First-principles data

formula & symmetry & system & method & remark & result \\
\hline
W(110) (clean surface) & - & tetrakis(dimethylamido)zirconium adsorbed on a full inhibitor layer of acetylacetone (enol) (bound by Hacac → C5H7O2* + ½ H2; 2.7 per nm²), less one molecule per cell,, 1.48 nm² cell & transition-state theory on r²SCAN+rVV10 & not checked against measurements; with estimated vibrations & log10[k$_{des}$,mol (s⁻¹)] at 150 °C 12.3 \\
CH$_{3}$C(O)$_{2}$CHC(C)O adsorbate on Mo(110) & - & - & optB88-vdW//rev-vdW-DF2 & the same calculation in rev-vdW-DF2 missed its lab check & formation energy w.r.t. CH$_{4}$(g) + H$_{2}$O(g) + H$_{2}$(g) 2.64 eV \\
isolated system of one neutral beryllium atom and one neutral sulfur atom & - & lowest electronic state found, relative to the separate atoms & scalar-relativistic PBE0 & not checked against measurements & interaction energy ΔE$_{int}$ at 0.3 Å 730.6 eV; interaction energy ΔE$_{int}$ at 0.35 Å 515.5 eV; interaction energy ΔE$_{int}$ at 0.4 Å 369.6 eV; interaction energy ΔE$_{int}$ at 0.45 Å 269.6 eV; interaction energy ΔE$_{int}$ at 0.5 Å 200.3 eV; interaction energy ΔE$_{int}$ at 0.6 Å 117.2 eV \\
gas-phase dissociative electron attachment e⁻ + hmds → (CH3)2SiNSi(CH3)3 + CH3⁻ & - & parent molecule: bis(trimethylsilyl)aminyl radical & B2GP-PLYP-D3(BJ)//ωB97X-D3(BJ) & not checked against measurements & thermochemical onset at 0 K 1.51 eV \\
Ir substitutional at the W site of freestanding single-layer 2H-WS$_{2}$ & - & - & rev-vdW-DF2 & - & thermodynamically stable charge state with the Fermi level at mid-gap 0.00 e \\
amorphous In-Ga-Zn oxide (In:Ga:Zn = 1:2:1) & - & O atom (bonded to 1 In, 1 Ga and 1 Zn at 1.82 to 2.10 Å), defect-free, quenched sample 3 & LAK on r²SCAN geometries & such values missed their lab check; a learned potential made the glass & NQCC C_Q for ¹⁷O 4.30 MHz \\
CaNiIn$_{4}$ & No. 63 & r2SCAN structure, axes a < c < b & hybrid DFT (HSE06) & - & specific Sharvin conductance, (111) plane 0.527 ×10¹⁵ S/m² \\
surface dissociation of adsorbed N$_{2}$ to 2 adsorbed N atoms on the aluminum-terminated (110) facet of Al$_{3}$Ta & - & - & harmonic transition-state theory on rev-vdW-DF2 & this method missed its lab check on barriers & log10 of the forward rate constant in s⁻¹ at 200 °C 11.3; log10 of the forward rate constant in s⁻¹ at 300 °C 11.7; log10 of the forward rate constant in s⁻¹ at 400 °C 11.9; log10 of the reverse rate coefficient in s⁻¹ per surface site at 300 °C, for unit coverages of the reacting species -2.1; reactive sticking coefficient at 300 °C (log10) -4.2 \\
wurtzite gallium(III) nitride & - & P-on-N substitution, charge 0 & DFT (r2SCAN) & such values missed their lab check & N 1s binding-energy shift from the defect-free crystal in the initial-state approximation (average of 10 atoms 3.3 Å from the defect center) -0.02 eV \\
reaction Ir(EtCp)(cod)* → Ir(cod)* + (EtCp)* on Ir(111) precovered with 0.6 (EtCp) per nm² & - & 1.61 nm² cell, cod: 1,5-cyclooctadiene & RPBE//rev-vdW-DF2 & a lower path, on which other bonds change too, may exist; any barrier to entering the layer is left out; the saddle is mainly another motion than the bond's breaking & saddle-point energy with respect to the gaseous reactant 2.05 eV \\
low-density a-InGaZnO$_{4}$ (ρ = 5.53 g/cm³) & - & O atom (bonded to 1 Ga and 2 Zn at 1.84 to 1.97 Å), defect-free, quenched sample 5 & LAK on r²SCAN geometries & such values missed their lab check; a learned potential made the glass & NQCC C_Q for ¹⁷O 4.24 MHz \\
decomposition of chemisorbed or physisorbed CH$_{3}$CN to surface-bound CH$_{2}$CN and H on Al/Co-terminated CoAl(110) & - & - & optB88-vdW//rev-vdW-DF2 & not checked against measurements & ΔE$_{rxn}$ (species adsorbed separately) 0.41 eV \\
β-Ga2O3 & C2/m & N on O's site next to a vacancy of Ga, charge -1, spin 1/2, on the Ga site with 4 O at a mean 1.84 Å and the O site with 3 Ga at a mean 1.87 Å, about C1 symmetry, nucleus: Ga with 6 O at 1.89 to 2.14 Å, 4.28 Å from the atom with the most spin & DD-PBE0 on HSE06 geometries & this charge is never the stable one & nuclear quadrupole coupling constant (NQCC) of gallium-69 26.8 MHz; site spin magnetisation (Voronoi-cell integration) 0.001 electrons \\
hydrated C$_{6}$H$_{4}$O$_{2}$²⁻ ion in solution & - & singlet; ligand, in any protonation state: catecholate & ωB97M-V/SMD//B3LYP-D4 with 12 explicit outer waters & - & ⟨Σq_IAO⟩ of the outer waters -0.67 e \\
non-crystalline Ga-Zn oxide of metal composition Ga:Zn = 1:1 & - & 36 Zn atoms, defect-free, quenched sample 1 & DFT (r2SCAN) & not checked against measurements; a learned potential made the glass & initial-state Zn 1s XPS shift (std. dev. over atoms) 0.36 eV; initial-state min(E$_{B}$) − ⟨E$_{B}$⟩ for Zn 1s -1.14 eV; max. initial-state Zn 1s BE shift (vs. the mean of these Zn atoms) 0.61 eV \\
HfZrO$_{4}$ (HZO) & No. 65 & Br-on-O substitution, on the 4g site with 1 Hf + 2 Zr neighbours at a mean 2.10 Å & hybrid DFT (HSE06) & a lower state may be missing; a charge may not be stable; this method missed its lab check on levels & photoluminescence linewidth at 300 K for recombination of a valence-band hole with the defect in charge state 0 0.58 eV \\
tetragonal polymorph of Hf$_{0.5}$Zr$_{0.5}$O$_{2}$ (P42/nmc) with tin replacing 6.25% of the host cations & - & clamped to the polar phase's (001) plane at 0% biaxial strain, in its own lowest orientation, one quasi-random Hf15Zr15Sn2O64 cell & r²SCAN+rVV10 & not checked against measurements & shortest axis of the pseudocubic unit cell 5.036 Å; intermediate pseudocubic lattice constant 5.073 Å; long-axis lattice parameter of the pseudocubic cell 5.255 Å \\
diamond cubic silicon & - & substitutional Pt atom, charge +1, 1 unpaired electron, no free-carrier scattering & HSE06 (partly with r²SCAN force constants) + T-matrix and Boltzmann transport & the same calculation in r2SCAN missed its lab check on dopants that give free carriers; leaves out scattering by the defect's spin or reorientation; rough, as it's largely extrapolated to long waves; rough, as its electronic state depends on the k-points & κ$_{lat}$(300 K) at a defect concentration of 1×10²¹ cm⁻³ 10.2 W/(m K) \\
the reaction cyclo[CH2CH2CHCHCH]* → CpH* + H* on Ru(0001) & - & - & harmonic transition-state theory on RPBE//rev-vdW-DF2 & - & log10 of the forward rate constant in s⁻¹ at 200 °C 10.0; log10 of the forward rate constant in s⁻¹ at 300 °C 10.6; log10 of the forward rate constant in s⁻¹ at 400 °C 11.0; log10 of the reverse rate coefficient in s⁻¹ per surface site at 300 °C, for unit coverages of the reacting species 6.5 \\
gaseous bis(cyclopentadienyl)strontium (SrCp2) & - & Sr atom (bonded to 10 C), isolated molecule & r²SCAN ΔSCF on r²SCAN+rVV10 geometries & its lab check passed, but lacked some of these elements; its calibration, in a metal, may not carry over & Sr 3d5/2 BE (vs. E$_{vac}$, one-point calibration to experiment) 139.68 eV \\
otherwise clean Si(001)-2×1 with one Ge atom in the nearest like top site not bonded to the site & - & reaction SiH2Cl* → SiHCl* + H* (decomposition of an adsorbed fragment; the group's H moves to a surface Si atom that is three or more bonds from its site, and its Si atom bonds to a surface Ge atom that is two bonds from its site) at the two atoms of one dimer (Si-SiH2Cl and Si-Cl), 2.36 nm² cell & transition-state theory on r²SCAN+rVV10 & this method missed its lab check on barriers; a bare dimer is flat rather than buckled in some state; a spin crossing wasn't calculated; a structure isn't fully relaxed & log10(k/s⁻¹) at 400 °C 7.1; log10(k/s⁻¹) at 600 °C 8.5; log10(k/s⁻¹) at 800 °C 9.3; log10(k/s⁻¹) at 1000 °C 9.9 \\
V_O in a-In-Zn-O (In:Zn = 1:3) & - & mean over 5 sites with 4 Zn around the O site, Fermi level at the conduction band minimum, against ½O2 & hybrid DFT (HSE06) & a learned potential made the glass; not checked against measurements & E$_{f}$ (q = +2) 3.12 eV \\
3C-SiC & F-43m & interstitial Ti, charge +4, no free-carrier scattering, 1e20 defects/cm³ & PBEsol (partly with r²SCAN force constants) + T-matrix and Boltzmann transport & the same calculation in r2SCAN missed its lab check on dopants that give free carriers; the defect's scattering is probably a little low; may not be converged in the phonon mesh; from a small supercell, whose images affect the defect strongly & lattice thermal conductivity κ$_{L}$ at 200 K 317 W/(m K); lattice thermal conductivity κ$_{L}$ at 400 K 160 W/(m K); lattice thermal conductivity κ$_{L}$ at 600 K 112 W/(m K) \\
isolated system of one neutral scandium atom and one neutral iodine atom & - & lowest electronic state found, spin-unrestricted & scalar-relativistic MP2 & unlike r2SCAN's & N$_{α}$ − N$_{β}$ at R = 1.5 Å 0.00; N$_{α}$ − N$_{β}$ at R = 1.6 Å 0.00; N$_{α}$ − N$_{β}$ at R = 2.2 Å 0.00 \\
reaction Al(iPr-amd)Cl* → AlCl* + iPr-amd* on Al-terminated θ-CuAl2(001) & - & iPr-amd: N,N'-diisopropylacetamidinate & RPBE//rev-vdW-DF2 & this method puts whole depositions too far uphill & ΔE$_{rxn}$ (species adsorbed separately) -0.14 eV \\
L12 Zr3Al(111) with a flat, clean surface & - & primitive surface cell & DFT (r2SCAN) & - & Δd$_{12}$ -2.4 % \\
non-crystalline In-Zn oxide of metal composition In:Zn = 1:5 & - & O atom (bonded to 1 In and 3 Zn; 3.55 Å from the defect) at interstitial H (charge -1; as H on metal; nearest metals Zn at 1.7 Å, Zn at 1.7 Å, In at 2.7 Å, In at 3.0 Å and Zn at 3.0 Å) & HSE06 on r²SCAN geometries & such values missed their lab check; a learned potential made the glass; usually not the lowest form at this charge & NQCC C_Q for ¹⁷O -2.66 MHz \\
second transition state in the aqueous cleavage of the Si-O bond of Si(OH)3-OPO(OH)2 (a cluster model of phosphosilicate glass) by H3PO4 & - & 3 further explicit waters, etchant at 1 mol/L, associative path; at this point: Si-O breaks & ωB97M-V/SMD//B3LYP-D4 & - & Wiberg bond order between the central Si and the leaving O 0.28; charge of the central Si in Knizia's intrinsic atomic orbital scheme 1.90 e; leaving O atom charge (IAO) -0.98 e \\
a-Al$_{2}$SiO$_{5}$ & - & one H2 molecule, at one cell's lowest site, centred 2.37 Å from the nearest atom of the undisturbed glass, closest contact H to O 2.27 Å & r²SCAN+rVV10 & not checked against measurements; a learned potential made the glass & E$_{sol}$ (vs. free gas, < 0 if bound) -0.20 eV; zero-point energy correction to the solution energy 0.12 eV \\
the aqueous cleavage of the Si-N bond of Si(NHSiH3)2(NH2)-NHSiH3 (a cluster model of silicon nitride) by HF & - & 3 further explicit waters, etchant at 1 mol/L, associative path & ωB97M-V/SMD//B3LYP-D4 & this method missed its lab check & Gibbs free energy of the reactant complex relative to the separated reactants at 25 °C 0.8 kJ mol⁻¹; Gibbs energy of activation Δ‡G for TS1 measured from the isolated reactants (formation of the Si-F bond, 25 °C) 17.9 kJ mol⁻¹; relative Gibbs energy of intermediate 1 (adduct, 25 °C, separated reactants = 0) -44.0 kJ mol⁻¹; ΔG(TS2, 2 H transfers) vs. separated reactants at 25 °C 26.9 kJ mol⁻¹; G$_{rel}$ of intermediate 2 (adduct, 25 °C, reference: reactants at infinite separation) -11.5 kJ mol⁻¹; G$_{rel}$ of the 3rd TS (Si-N bond-breaking step, T = 25 °C, zero at isolated reactants) -4.6 kJ mol⁻¹ \\
amorphous HfO2 with 6.7 OH per nm² & - & reaction C3H7O* + H* → iPrOH at a full inhibitor layer of isopropanol (bound by iPrOH + OH* → C3H7O* + H2O; 5.0 per nm²), 1.19 nm² cell & transition-state theory on optB88-vdW//r²SCAN+rVV10 & r2SCAN+rVV10 missed its lab check on layers' densities and losses; one patch of a glass that a learned potential made & E$_{a}$(forward, 250 °C) in the Arrhenius rate law 0.40 eV; lg(k$_{forward}$/s⁻¹) at 250 °C 9.4; common logarithm of the rate coefficient for the reverse process (per second) at 250 °C 9.8; Arrhenius desorption energy E$_{des}$ of the gaseous product, T = 250 °C 0.95 eV; lg(k$_{des}$/s⁻¹) for gaseous product desorption, T = 250 °C 8.5 \\
1.0×10²¹ cm⁻³ P-doped SiC (polytype 4H, P63mc, C-site dopant fraction 2.08%) & - & periodic array of neutral dopants, site beside 4 Si (hexagonal), at the undoped r2SCAN lattice, site symmetry 3m & DFT (r2SCAN) & the same calculation in HSE06 missed its lab check; another form is close in energy, and other methods may prefer it & relative SOC correction to m$_{opt}$ for the undoped host with rigid bands at the same electron concentration n 0.0 % \\